Computed values

We ran optB88-vdW//rev-vdW-DF2 on the reaction H2* → 2 H* on Ir(211) precovered with 2.2 acac per nm² (1.82 nm² cell, acac: acetylacetonate) (remark: the same calculation in rev-vdW-DF2 missed its lab check on clean surfaces' barriers; the saddle is mainly another motion than the bond's breaking) and found that its reverse activation barrier from the separately adsorbed products is 0.92 eV and its energy of the transition state relative to the gas-phase reactant is 0.10 eV.
When the reaction HCOOH* → CHOH* + O* on Ru(0001) precovered with 1.3 dmbd per nm² (1.59 nm² cell, dmbd: 2,3-dimethylbutadiene) is calculated with optB88-vdW//rev-vdW-DF2 (remark: the same calculation in rev-vdW-DF2 missed its lab check on clean surfaces' barriers; an adsorbed state may be short-lived), the reverse activation barrier from the separately adsorbed products is 1.18 eV.
When the reaction Mo(PhMe)2* → Mo(cyclo[C(CH2)CHCHCHCHCH])(PhMe)* + H* on Mo(110) precovered with 9.1 O per nm² (surface cell area 1.75 nm²) is calculated with optB88-vdW//rev-vdW-DF2 (remark: the same calculation in rev-vdW-DF2 missed its lab check on clean surfaces' barriers; the barrier may be too high, as the path starts above the reactants' lowest state; the layer rearranges into a higher form than its reference, and a lower one may exist), the reverse activation barrier from the separately adsorbed products is 2.67 eV.